Computed values

diffusion Monte Carlo on cohesion (with LDA's fixed nodes) run on wurtzite MgTe finished: atomisation energy per atom calculated with diffusion QMC = 3.09 eV/atom; vs measured: MgTe (phase not stated): cohesive energy = 132 kcal/mol (four-coordinate structure)
diffusion Monte Carlo on cohesion (with LDA's fixed nodes) run on BaS3 in P-421m finished: atomisation energy per atom calculated with diffusion QMC = 3.90 eV/atom